Calculated properties

r2SCAN run on CSi (space group P63mc), (4,2) single Shockley-type stacking fault on (0001), 6H, Zhdanov sequence towards the Si face, 3% out-of-plane compression, work done against this fixed stress included, periodic images of the fault 44 Å apart (remark: not checked against measurements; a shift away from the gap comes only from the repetition) finished: calculated narrowing of the energy gap E_g = 0.235 eV, valence band maximum relative to that of the perfect crystal = -0.009 eV, conduction band minimum relative to that of the pristine bulk = -0.244 eV